Calculated properties

| Crystal | System | Theory | Remark | Highest optical phonon frequency at Γ [cm-1] |
|---|---|---|---|---|
| Hf2SSe3 | sheet | GGA-PBE | without LO-TO splitting | 286 |